Pca2₁ ZrO2 with Ga on 3.12% and Ta on 3.12% of the cation sites, σ = 0, Zr30GaTaO64 SQS (one configuration), monodomain, direction 1 = longest axis, direction 3 = +P defined from the fluorite structure
functional: r2SCAN+rVV10
remark: not checked against measurements
piezoelectric stress coefficient e33: -1.79 C m⁻²
piezoelectric stress coefficient e31: -2.10 C m⁻²
piezoelectric stress coefficient e32: -2.09 C m⁻²
piezoelectric stress coefficient e15: -0.31 C m⁻²
piezoelectric stress coefficient e24: 0.78 C m⁻²

cation-deficient wurtzite Al0.67Sc0.33N with 4.17% of cation sites vacant to compensate O on 12.5% of anion sites, single-domain, fully relaxed Al30Sc16N42O6 supercell, one special quasi-random structure
functional: DFT (r2SCAN)
remark: not checked against measurements
piezoelectric stress coefficient e33: 2.37 C m⁻²
piezoelectric stress coefficient e31: -0.60 C m⁻²
piezoelectric stress coefficient e15: -0.21 C m⁻²
piezoelectric modulus e31,f of a laterally clamped film: -2.03 C m⁻²

polar orthorhombic (Pca21) HfO2 with Y on 6.25% of the cation sites and Ta on 6.25% of the cation sites, (001) film at 0% biaxial strain, one quasi-random Hf28Y2Ta2O64 cell, single domain, axis 1 the long one and 3 along the polarization as counted from fluorite
functional: DFT (r2SCAN)
remark: not checked against measurements
piezoelectric stress coefficient e33: -1.31 C m⁻²
piezoelectric stress coefficient e31: -1.93 C m⁻²
piezoelectric stress coefficient e32: -1.47 C m⁻²
piezoelectric stress coefficient e15: -0.29 C m⁻²
piezoelectric stress coefficient e24: 0.66 C m⁻²

noncentrosymmetric orthorhombic Pca2₁ polymorph of Hf0.5Zr0.5O2, one Hf16Zr16O64 quasi-random supercell as a single-domain (101) film, equibiaxial strain of -1%, Voigt axes set with 1 on the long axis and 3 on the polarization vector counted from the fluorite structure
functional: DFT (PBEsol)
remark: not checked against measurements
piezoelectric stress coefficient e33: -1.57 C m⁻²
piezoelectric stress coefficient e31: -1.43 C m⁻²
piezoelectric stress coefficient e32: -1.72 C m⁻²
piezoelectric stress coefficient e15: -0.23 C m⁻²
piezoelectric stress coefficient e24: 0.71 C m⁻²

O-deficient orthorhombic Pca2_1 Hf0.5Zr0.5O2 with uncompensated vacancies on 3.12% of the O sites, one Hf16Zr16O62 quasi-random supercell as a single-domain (111) film, equibiaxial strain of 0%, Voigt axes set with 1 on the long axis and 3 on the polarization vector counted from the fluorite structure
functional: r2SCAN+rVV10
remark: not checked against measurements
piezoelectric stress coefficient e33: -1.85 C m⁻²
piezoelectric stress coefficient e31: -1.42 C m⁻²
piezoelectric stress coefficient e32: -1.59 C m⁻²
piezoelectric stress coefficient e15: -0.21 C m⁻²
piezoelectric stress coefficient e24: 0.67 C m⁻²

Mg/O co-substituted wurtzite Al0.67Sc0.33N (8.33% of cation sites Mg, 8.33% of anion sites O), single-domain, fully relaxed Al28Sc16Mg4N44O4 supercell, one special quasi-random structure
functional: DFT (r2SCAN)
remark: not checked against measurements
piezoelectric stress coefficient e33: 2.82 C m⁻²
piezoelectric stress coefficient e31: -0.80 C m⁻²
piezoelectric stress coefficient e15: -0.22 C m⁻²
piezoelectric modulus e31,f of a laterally clamped film: -2.80 C m⁻²

vacancy-compensated Gd-doped Pca2₁ ZrO2, Gd on 6.25% of cation sites and vacancies on 1.56% of O sites, one Zr30Gd2O63 quasi-random supercell as a single-domain (001) film, equibiaxial strain of -1%, Voigt axes set with 1 on the long axis and 3 on the polarization vector counted from the fluorite structure
functional: r2SCAN+rVV10
remark: not checked against measurements; functionals disagree widely
piezoelectric stress coefficient e33: -0.84 C m⁻²

polar orthorhombic (Pca21) HfO2 with Ta on 6.25% of the cation sites and N on 3.12% of the anion sites, stress-free, one quasi-random Hf30Ta2O62N2 cell, single domain, axis 1 the long one and 3 along the polarization as counted from fluorite
functional: r2SCAN+rVV10
remark: not checked against measurements
piezoelectric stress coefficient e33: -1.35 C m⁻²
piezoelectric stress coefficient e31: -1.82 C m⁻²
piezoelectric stress coefficient e32: -1.56 C m⁻²
piezoelectric stress coefficient e15: -0.30 C m⁻²
piezoelectric stress coefficient e24: 0.69 C m⁻²

wurtzite Al0.67Sc0.33N with Y on 4.17% of the cation sites, stress-free, one quasi-random Al30Sc16Y2N48 cell, single domain
functional: hybrid DFT (HSE06)
remark: not checked against measurements
piezoelectric stress coefficient e33: 2.63 C m⁻²
piezoelectric stress coefficient e31: -0.74 C m⁻²
piezoelectric stress coefficient e15: -0.23 C m⁻²
piezoelectric modulus e31,f of a laterally clamped film: -2.54 C m⁻²

Sc/H co-substituted polar orthorhombic HfO2, Sc at 3.12% of the cation sublattice and H at 1.56% of the anion sublattice, σ = 0, Hf31ScO63H SQS (one configuration), monodomain, direction 1 = longest axis, direction 3 = +P defined from the fluorite structure
functional: hybrid DFT (HSE06)
remark: not checked against measurements
piezoelectric stress coefficient e33: -1.22 C m⁻²
piezoelectric stress coefficient e31: -1.77 C m⁻²
piezoelectric stress coefficient e32: -1.37 C m⁻²
piezoelectric stress coefficient e15: -0.30 C m⁻²
piezoelectric stress coefficient e24: 0.50 C m⁻²

polar orthorhombic (Pca21) ZrO2 with Be on 3.12% of the cation sites and compensating vacancies on 1.56% of the O sites, (111) film at -2% biaxial strain, one quasi-random Zr31BeO63 cell, single domain, axis 1 the long one and 3 along the polarization as counted from fluorite
functional: DFT-LDA
remark: not checked against measurements
piezoelectric stress coefficient e33: -2.66 C m⁻²
piezoelectric stress coefficient e31: -0.91 C m⁻²
piezoelectric stress coefficient e32: -1.87 C m⁻²
piezoelectric stress coefficient e15: -0.04 C m⁻²
piezoelectric stress coefficient e24: 0.72 C m⁻²

wurtzite Al0.75Sc0.25N with Gd on 8.33% of the cation sites, stress-free, one quasi-random Al32Sc12Gd4N48 cell, single domain
functional: DFT (r2SCAN)
remark: not checked against measurements
piezoelectric stress coefficient e33: 2.23 C m⁻²
piezoelectric stress coefficient e31: -0.69 C m⁻²
piezoelectric stress coefficient e15: -0.30 C m⁻²
piezoelectric modulus e31,f of a laterally clamped film: -1.89 C m⁻²

polar orthorhombic (Pca21) ZrO2 with Gd on 6.25% of the cation sites, Si on 3.12% of the cation sites and compensating vacancies on 1.56% of the O sites, stress-free, one quasi-random Zr29Gd2SiO63 cell, single domain, axis 1 the long one and 3 along the polarization as counted from fluorite
functional: r2SCAN+rVV10
remark: not checked against measurements; functionals disagree widely
piezoelectric stress coefficient e33: -0.79 C m⁻²

Pca2₁ Hf0.5Zr0.5O2 with Gd on 12.5% and Ta on 12.5% of the cation sites, σ = 0, Hf12Zr12Gd4Ta4O64 SQS (one configuration), monodomain, direction 1 = longest axis, direction 3 = +P defined from the fluorite structure
functional: hybrid DFT (HSE06)
remark: not checked against measurements
piezoelectric stress coefficient e33: -1.79 C m⁻²
piezoelectric stress coefficient e31: -2.77 C m⁻²
piezoelectric stress coefficient e32: -1.89 C m⁻²
piezoelectric stress coefficient e15: -0.43 C m⁻²
piezoelectric stress coefficient e24: 0.61 C m⁻²

wurtzite AlN co-doped with Be (16.7% of cation sites) and Ti (16.7% of cation sites), single-domain, fully relaxed Al32Be8Ti8N48 supercell, one special quasi-random structure
functional: hybrid DFT (HSE06)
remark: not checked against measurements
piezoelectric stress coefficient e33: 2.33 C m⁻²
piezoelectric stress coefficient e31: -0.43 C m⁻²
piezoelectric stress coefficient e15: -0.08 C m⁻²
piezoelectric modulus e31,f of a laterally clamped film: -1.53 C m⁻²

polar orthorhombic (Pca21) HfO2 with La on 6.25% of the cation sites and compensating vacancies on 1.56% of the O sites, (111) film at 0% biaxial strain, one quasi-random Hf30La2O63 cell, single domain, axis 1 the long one and 3 along the polarization as counted from fluorite
functional: DFT (r2SCAN)
remark: not checked against measurements
piezoelectric stress coefficient e33: -1.30 C m⁻²
piezoelectric stress coefficient e31: -1.91 C m⁻²
piezoelectric stress coefficient e32: -1.53 C m⁻²
piezoelectric stress coefficient e15: -0.39 C m⁻²
piezoelectric stress coefficient e24: 0.56 C m⁻²